Computed values

## amorphous In-Ga-Zn-O (In:Ga:Zn = 4:1:1), Ga atom (bonded to 4 O; 3.59 Å from the defect) at an O vacancy (charge 0; the missing O was bonded to 3 In and 1 Zn; nearest metals In at 1.9 Å, In at 2.0 Å, In at 2.4 Å, Zn at 2.7 Å and Ga at 3.6 Å)
r2SCAN results
remark: such values missed their lab check; a learned potential made the glass; it may ionize in a larger cell
⁷¹Ga quadrupole coupling C_Q (eQV_zz/h): -13.1 MHz
EFG tensor asymmetry: 0.38

## am-Ga2O3, Ga atom (bonded to 4 O; 3.35 Å from the defect) at an O vacancy holding two H (charge +2; as one H on metal and a hydroxyl; the missing O was bonded to 4 Ga; nearest metals Ga at 1.8 Å, Ga at 2.1 Å, Ga at 2.2 Å, Ga at 2.4 Å and Ga at 3.3 Å)
LAK on r2SCAN geometries results
remark: such values missed their lab check; a learned potential made the glass
⁷¹Ga quadrupole coupling C_Q (eQV_zz/h): 21.7 MHz

## amorphous In-Ga-Zn-O (In:Ga:Zn = 1:3:2), Ga atom (bonded to 4 O; 3.53 Å from the defect) at interstitial H (charge -1; as H on metal; nearest metals Ga at 1.5 Å, Zn at 2.6 Å, Ga at 3.0 Å, Ga at 3.0 Å and Ga at 3.1 Å)
LAK on r2SCAN geometries results
remark: such values missed their lab check; a learned potential made the glass; usually not the lowest form at this charge
⁷¹Ga quadrupole coupling C_Q (eQV_zz/h): -10.8 MHz

## amorphous In-Ga-Zn-O (In:Ga:Zn = 1:2:1), Ga atom (with a share of the trapped electrons; neighbours O at 1.85, 1.88 and 1.95 Å; nearest metal In at 2.53 Å; 1.6 Å from the defect) at an O vacancy holding one H (charge -1; as H on metal; the missing O was bonded to 1 In, 2 Ga and 1 Zn; nearest metals Ga at 1.6 Å, In at 1.8 Å, Ga at 2.1 Å, Zn at 2.6 Å and Zn at 3.6 Å)
LAK on r2SCAN geometries results
remark: such values missed their lab check; a learned potential made the glass; metals trap two of the electrons, and in HSE06 such forms are almost never as stable as charge +1; the sign means little, as η is near 1
⁷¹Ga quadrupole coupling C_Q (eQV_zz/h): -24.8 MHz
EFG tensor asymmetry: 0.96

## amorphous InGaZnO4 (cooled at 3 K/ps), Ga atom (bonded to 4 O at 1.82 to 1.90 Å), defect-free, quenched sample 8
LAK on r2SCAN geometries results
remark: such values missed their lab check; a learned potential made the glass
⁷¹Ga quadrupole coupling C_Q (eQV_zz/h): 13.6 MHz

## amorphous In-Ga-Zn-O (In:Ga:Zn = 2:1:1), Ga atom (bonded to 4 O; 3.01 Å from the defect) at an O vacancy holding two H (charge +2; as one H on metal and a hydroxyl; the missing O was bonded to 1 In, 1 Ga and 1 Zn; nearest metals Ga at 1.8 Å, Zn at 2.1 Å, In at 2.1 Å, Ga at 3.0 Å and Zn at 3.6 Å)
HSE06 on r2SCAN geometries results
remark: such values missed their lab check; a learned potential made the glass; includes a lasting rearrangement of the glass
⁷¹Ga quadrupole coupling C_Q (eQV_zz/h): 25.5 MHz

## amorphous In-Ga oxide (In:Ga = 1:5), Ga atom (bonded to 4 O at 1.81 to 1.88 Å) (the higher in coupling of 2 such), defect-free, quenched sample 2
LAK on r2SCAN geometries results
remark: such values missed their lab check; a learned potential made the glass
⁷¹Ga quadrupole coupling C_Q (eQV_zz/h): -13.0 MHz

## amorphous In-Ga-Zn oxide (In:Ga:Zn = 2:3:1), Ga atom (bonded to 4 O at 1.78 to 1.87 Å), defect-free, quenched sample 1
LAK on r2SCAN geometries results
remark: such values missed their lab check; a learned potential made the glass
⁷¹Ga quadrupole coupling C_Q (eQV_zz/h): -18.6 MHz

## amorphous In-Ga-Zn oxide (In:Ga:Zn = 1:1:2), Ga atom (bonded to 4 O at 1.82 to 1.90 Å), defect-free, quenched sample 4
LAK on r2SCAN geometries results
remark: such values missed their lab check; a learned potential made the glass
⁷¹Ga quadrupole coupling C_Q (eQV_zz/h): 20.6 MHz

## amorphous Ga-Zn oxide (Ga:Zn = 5:1), Ga atom (bonded to 4 O; 3.31 Å from the defect) at an O vacancy holding one H (charge -1; as H on metal; the missing O was bonded to 3 Ga; nearest metals Ga at 1.5 Å, Ga at 1.7 Å, Ga at 1.9 Å, Ga at 3.3 Å and Ga at 3.5 Å)
r2SCAN results
remark: such values missed their lab check; a learned potential made the glass; metals trap two of the electrons, and in HSE06 such forms are almost never as stable as charge +1
⁷¹Ga quadrupole coupling C_Q (eQV_zz/h): 23.3 MHz
EFG tensor asymmetry: 0.56

## amorphous In-Ga-Zn-O (In:Ga:Zn = 2:2:1), Ga atom (bonded to 5 O; 3.73 Å from the defect) at interstitial H (charge -1; as H on metal; nearest metals Zn at 1.6 Å, In at 2.0 Å, In at 3.3 Å, Ga at 3.4 Å and In at 3.6 Å)
HSE06 on r2SCAN geometries results
remark: such values missed their lab check; a learned potential made the glass; usually not the lowest form at this charge; includes a lasting rearrangement of the glass
⁷¹Ga quadrupole coupling C_Q (eQV_zz/h): 7.9 MHz

## amorphous In-Ga-Zn-O (In:Ga:Zn = 1:3:6), Ga atom (with a share of the trapped electrons; neighbours O at 1.79, 1.85, 1.87 and 1.93 Å; nearest metal In at 3.05 Å; 2.28 Å from the defect) at an O vacancy (charge 0; the missing O was bonded to 2 In, 1 Ga and 1 Zn; nearest metals Zn at 1.8 Å, In at 1.8 Å, Ga at 2.3 Å, In at 2.6 Å and Zn at 3.3 Å)
HSE06 on r2SCAN geometries results
remark: such values missed their lab check; a learned potential made the glass; it may ionize in a larger cell
⁷¹Ga quadrupole coupling C_Q (eQV_zz/h): 32.8 MHz
EFG tensor asymmetry: 0.44

## a-InGaO (In:Ga = 1:1), Ga atom (bonded to 4 O; 2.67 Å from the defect) at interstitial H (charge -1; as H on metal; nearest metals Ga at 1.6 Å, In at 1.9 Å, Ga at 2.7 Å, In at 2.9 Å and Ga at 3.0 Å)
HSE06 on r2SCAN geometries results
remark: such values missed their lab check; a learned potential made the glass; usually not the lowest form at this charge
⁷¹Ga quadrupole coupling C_Q (eQV_zz/h): 15.9 MHz

## a-InGaO (In:Ga = 1:2), Ga atom (bonded to 4 O; 3.73 Å from the defect) at interstitial H (charge +1; as a hydroxyl; nearest metals Ga at 2.5 Å, Ga at 2.6 Å, In at 2.7 Å, Ga at 2.7 Å and In at 2.9 Å)
r2SCAN results
remark: such values missed their lab check; a learned potential made the glass; includes a lasting rearrangement of the glass
⁷¹Ga quadrupole coupling C_Q (eQV_zz/h): 19.6 MHz
EFG tensor asymmetry: 0.32

## amorphous In-Ga-Zn-O (In:Ga:Zn = 4:2:3), Ga atom (bonded to 4 O; 3.83 Å from the defect) at an O vacancy holding one H (charge +1; as H on metal; the missing O was bonded to 2 In and 2 Ga; nearest metals Ga at 1.8 Å, Ga at 2.1 Å, In at 2.5 Å, In at 2.5 Å and Zn at 3.2 Å)
HSE06 on r2SCAN geometries results
remark: such values missed their lab check; a learned potential made the glass; the sign means little, as η is near 1
⁷¹Ga quadrupole coupling C_Q (eQV_zz/h): -8.6 MHz

## amorphous In-Ga-Zn-O (In:Ga:Zn = 3:1:2), Ga atom (bonded to 4 O; to 5 O without the defect; 2.40 Å from the defect) at an O vacancy (charge +2; the missing O was bonded to 2 In, 1 Ga and 1 Zn; nearest metals In at 2.1 Å, In at 2.3 Å, Ga at 2.4 Å, Zn at 2.9 Å and Ga at 3.3 Å)
HSE06 on r2SCAN geometries results
remark: such values missed their lab check; a learned potential made the glass; includes a lasting rearrangement of the glass
⁷¹Ga quadrupole coupling C_Q (eQV_zz/h): 12.8 MHz

## amorphous In-Ga-Zn-O (In:Ga:Zn = 1:4:1), Ga atom (bonded to 6 O; 3.15 Å from the defect) at an O vacancy holding two H (charge 0; as two H on metals; the missing O was bonded to 1 In and 2 Ga; nearest metals Ga at 2.1 Å, Ga at 2.4 Å, In at 2.5 Å, Ga at 2.9 Å and Ga at 3.3 Å)
r2SCAN results
remark: such values missed their lab check; a learned potential made the glass; the sign means little, as η is near 1
⁷¹Ga quadrupole coupling C_Q (eQV_zz/h): -17.6 MHz
EFG tensor asymmetry: 0.99

## amorphous In-Ga-Zn-O (In:Ga:Zn = 3:2:1), Ga atom (bonded to 4 O; 2.88 Å from the defect) at an O vacancy holding two H (charge +2; as one H on metal and a hydroxyl; the missing O was bonded to 2 In and 1 Zn; nearest metals In at 1.9 Å, Zn at 2.3 Å, In at 2.6 Å, Ga at 2.9 Å and Ga at 3.3 Å)
r2SCAN results
remark: such values missed their lab check; a learned potential made the glass
⁷¹Ga quadrupole coupling C_Q (eQV_zz/h): -14.2 MHz
EFG tensor asymmetry: 0.40